- product complex for the gas-phase ligand-exchange reaction GeCl3CH3 + Al(CH3)3 → GeCl2(CH3)2 + Al(CH3)2Cl, total electron spin 0: ωB97X-D3(BJ) relative entropy at 298 K and 1 bar (vs. separated reactants) -163.5 J/(mol K), bond length d_Cl–Al of the additional bond between the two reacting species 2.47 Å, Mayer bond order of the extra chlorine–aluminum bond connecting the two reactant fragments 0.41, Σq_Hirshfeld (atoms of reactant 1) -0.01 e
- pre-reaction complex of the gas-phase ligand exchange Al(CH3)2Cl + SnCl4 → Al(CH3)Cl2 + Sn(CH3)Cl3, total electron spin 0: ωB97X-D3(BJ) relative entropy at 298 K and 1 bar (vs. separated reactants) -163.7 J/(mol K), bond length d_Cl–Sn of the additional bond between the two reacting species 2.64 Å, Mayer bond order of the extra chlorine–tin bond connecting the two reactant fragments 0.50, Σq_Hirshfeld (atoms of reactant 1) -0.02 e
- the product complex of the gas-phase protolysis Rh(EtCp)(CO)2 + PH3 → Rh(PH2)(CO)2 + EtCpH, singlet; EtCpH: 1-ethylcyclopentadiene: ωB97X-D3(BJ) relative entropy at 298 K and 1 bar (vs. separated reactants) -166.9 J/(mol K), Σq_Hirshfeld (atoms of reactant 1) 0.18 e
- prereaction complex for gas-phase formation of HfH2F2 and HF from HfHF3 and H2 by protonolysis, total electron spin 0: ωB97X-D3(BJ) relative entropy at 298 K and 1 bar (vs. separated reactants) -78.9 J/(mol K), Σq_Hirshfeld (atoms of reactant 1) -0.09 e
- product complex for the gas-phase protonolysis reaction Rh(CH2CHCH2)3 + PH3 → Rh(CH2CHCH2)2(PH2) + CH3CHCH2, total electron spin 0: ωB97X-D3(BJ) relative entropy at 298 K and 1 bar (vs. separated reactants) -155.6 J/(mol K), Σq_Hirshfeld (atoms of reactant 1) 0.19 e
- the reactant complex of the gas-phase ligand exchange RhH2Cl + AlH3 → RhH3 + AlH2Cl, singlet: ωB97X-D3(BJ) relative entropy at 298 K and 1 bar (vs. separated reactants) -136.5 J/(mol K), bond length d_Rh–Al of the additional bond between the two reacting species 2.41 Å, Mayer bond order of the extra rhodium–aluminum bond connecting the two reactant fragments 0.69, bond length d_H–Al of the additional bond between the two reacting species 1.97 Å, Mayer bond order of the extra hydrogen–aluminum bond connecting the two reactant fragments 0.21, Σq_Hirshfeld (atoms of reactant 1) -0.01 e
- product complex for the gas-phase ligand-exchange reaction In(CH3)2F + Al(CH3)3 → In(CH3)3 + Al(CH3)2F, total electron spin 0: ωB97X-D3(BJ) relative entropy at 298 K and 1 bar (vs. separated reactants) -181.4 J/(mol K), Σq_Hirshfeld (atoms of reactant 1) 0.06 e
- product complex for the gas-phase ligand-exchange reaction WBr5 + Al(C2H5)3 → W(C2H5)Br4 + Al(C2H5)2Br, in the doublet electronic state: ωB97X-D3(BJ) relative entropy at 298 K and 1 bar (vs. separated reactants) -205.9 J/(mol K), bond length d_W–H of the additional bond between the two reacting species 2.31 Å, Mayer bond order of the extra tungsten–hydrogen bond connecting the two reactant fragments 0.14, bond length d_Br–Al of the additional bond between the two reacting species 2.46 Å, Mayer bond order of the extra bromine–aluminum bond connecting the two reactant fragments 0.59, Σq_Hirshfeld (atoms of reactant 1) 0.02 e